r²SCAN+rVV10 gives HgCdS2 (Pmn21) an electron effective mass along [100] of 0.090 m0, a me* along c of 0.096 m0 and a b-axis electron effective mass of 0.098 m0. r2SCAN predicts that rhombohedral strontium mercury platinum oxide Sr₃HgPtO₆ (R3̄c, #167) has an in-plane electron effective mass m*ab of 0.55 m0 and a me* along c of 0.41 m0. r2SCAN predicts that orthorhombic La(SeO₃)Cl (Pnma, #62) has a b-axis electron effective mass of 2.3 m0, an electron effective mass along [100] of 13 m0 and a me* along c of 35 m0. r2SCAN predicts that CsCu(SO4)2 (C2/m) has an electron effective mass along [100] of 3.0 m0 and a b-axis electron effective mass of 5.2 m0. r2SCAN gives SrCaLaBiO6 (Pc) a b-axis electron effective mass of 0.83 m0, an electron m* at 6° relative to the a axis of 1.1 m0 and an effective electron mass at 6° to the ab-plane normal of 1.1 m0. r2SCAN gives trigonal SrGaSiH (P3m1, #156) an in-plane electron effective mass m*ab of 0.22 m0 and a me* along c of 0.74 m0. r²SCAN+rVV10 gives triclinic C₂₆H₃₂N₁₀NiS₂ (P1̄, #2) a conduction-band effective mass at 9° to the b direction of 18 m0. r²SCAN+rVV10 gives monoclinic C₄H₇O₃N (Pc, #7) a b-axis electron effective mass of 1.6 m0, an electron effective mass at 11° from [101] of 4.3 m0 and an electron effective mass at 17° from [101̄] of 6.9 m0. r²SCAN+U gives orthorhombic zinc iron gallium oxide ZnFeGaO₄ (Imma, #74) a b-axis electron effective mass of 0.98 m0 and an electron effective mass along [100] of 4.9 m0. r²SCAN+rVV10 gives CeSeCl (P21/c) an electron effective mass at 12° from [101̄] of 17 m0 and an electron effective mass at 14° from [101] of 32 m0. r²SCAN+rVV10 gives triclinic C₂₃H₁₈Ag₂N₁₂ (P1, #1) an effective electron mass at 12° to the c direction of 44 m0. r²SCAN+rVV10 predicts that OsO2F3 (Pc) has an electron effective mass m* along a direction tilted 30° from the reciprocal axis a* of 14 m0, a b-axis electron effective mass of 26 m0 and an electron effective mass at 8° from [101̄] of 29 m0.